First-principles data

Crystal	Space group	Case	Method	Valence band maximum below the vacuum level [eV]
ordered Sn0.5Ge0.25Si0.25(110) slab	I-42d	4.3 Å film, hydrogen-capped	rev-vdW-DF2	5.0
InGa3N2Sb2(010) slab	Cm	9.5 Å film	HSE06 hybrid DFT	5.0
LiScI4	C2/m	sheet, 1 layer	MS2	6.4
ordered Rb0.5Li0.5Br(001) slab	P4/nmm	9.6 Å film	HSE06 hybrid DFT	6.4